DFT results

Within RPBE on r2SCAN geometries, one impact of a neutral 50 eV Ar atom on clean (-111) surface of monoclinic HfO$_2$ (30° off-normal incidence, trajectory 1.97 Å from O 1.0 Å beneath the top and 0.48 Å from Hf 1.5 Å beneath the top, 0 K substrate, at the instant the projectile feels the largest force) (remark: not checked against measurements; one trajectory, not a mean) is found to have a system potential energy measured from that of the unperturbed target and the free projectile of 35.90 eV.
One impact of a neutral 35 eV Ar atom on rearranged NH$_2$/NH-functionalized a-Si$_3$N$_4$ surface (incident along the normal, aimed at a point 0.1 Å from the highest Si atom, on a line that passes 0.60 Å from H 0.7 Å above the top and 0.66 Å from N at the top, slab at 0 K, at the moment of the greatest force on the projectile) was studied in r2SCAN (remark: not checked against measurements; one trajectory, not a mean; a learned potential made the glass), where its system potential energy measured from that of the unperturbed target and the free projectile equals 10.06 eV.
One impact of a neutral 25 eV Ar atom on monolayer of WS2 (incident along the normal, aimed at a point 0.1 Å from the middle of the widest gap between the top atoms, on a line that passes 1.73 Å from S at the top and 1.87 Å from S at the top, slab at 0 K, at the moment of the greatest force on the projectile) was studied in r2SCAN+rVV10 on r2SCAN geometries (remark: not checked against measurements; one trajectory, not a mean), where its system potential energy measured from that of the unperturbed target and the free projectile equals 11.10 eV.
One impact of a neutral 50 eV Ar atom on a-SiO$_2$ with 1.4 free OH/nm² (incident at 55° from the normal, on a line that passes 1.36 Å from O 3.6 Å below the top and 1.60 Å from O 4.2 Å below the top, slab at 0 K, at the moment of the greatest force on the projectile) was studied in r2SCAN (remark: not checked against measurements; one trajectory, not a mean; a learned potential made the glass), where its system potential energy measured from that of the unperturbed target and the free projectile equals 20.68 eV.
Within r2SCAN+rVV10 on r2SCAN geometries, one impact of a neutral 50 eV Ar atom on bare Si0.5Ge0.5(100), with buckled dimers (p(2×2)) (incident at 30° from the normal, on a line that passes 1.60 Å from Ge 1.5 Å below the top and 0.75 Å from Ge 2.9 Å below the top, slab at 0 K, at the moment of the greatest force on the projectile) (remark: not checked against measurements; one trajectory, not a mean) is found to have a system potential energy measured from that of the unperturbed target and the free projectile of 25.94 eV.
Within r2SCAN+rVV10 on r2SCAN geometries, one impact of a neutral 50 eV Ar atom on Si(100)-(2×1):Br with one Br per dimer Si atom (normal incidence aimed 0.93 Å from Br and 0.70 Å from Si, the first 2.1 Å above the top and the second at the top, slab at 0 K, at F$_{max}$ on the projectile) (remark: not checked against measurements; one trajectory, not a mean) is found to have a system potential energy measured from that of the unperturbed target and the free projectile of 22.38 eV.
Within r2SCAN+rVV10 on r2SCAN geometries, one impact of a neutral 25 eV Ne atom on one-layer-thick 2D MoS$_2$ (incidence along the surface normal, lateral distance 1.44 Å to one S at the top and 1.89 Å to another S at the top, slab temperature 0 K, at peak projectile force) (remark: not checked against measurements; one trajectory, not a mean) is found to have a system potential energy measured from that of the unperturbed target and the free projectile of 7.41 eV.
Within r2SCAN, one impact of a neutral 25 eV Kr atom on isolated graphene monolayer (incidence along the surface normal, lateral distance 1.10 Å to one C at the top and 1.11 Å to another C at the top, slab temperature 0 K, at peak projectile force) (remark: not checked against measurements; one trajectory, not a mean) is found to have a system potential energy measured from that of the unperturbed target and the free projectile of 11.47 eV.
Within r2SCAN+rVV10 on r2SCAN geometries, one impact of a neutral 25 eV Cl atom on adsorbate-free Cu(111) (normal incidence, aimed 0.1 Å from the topmost Cu atom, impact parameters 0.10 Å to top-layer Cu and 1.36 Å to Cu lying 2.1 Å below the top, slab temperature 0 K, at maximum force on the projectile) (remark: not checked against measurements; one trajectory, not a mean) is found to have a system potential energy measured from that of the unperturbed target and the free projectile of 15.61 eV.